First-principles data

## amorphous InGaZnO4 of low density (5.53 g/cm³), 24 In atoms, defect-free, quenched sample 3
r2SCAN with semicore states results
remark: such values missed their lab check, which had only other elements; a learned potential made the glass
mean absolute C_Q(¹¹⁵In) (all sites): 205 MHz
mean absolute value of C_Q (e²qQ/h) for ¹¹⁵In in the 9 InO5 polyhedra: 239 MHz
mean absolute value of C_Q (e²qQ/h) for ¹¹⁵In in the 13 InO6 polyhedra: 183 MHz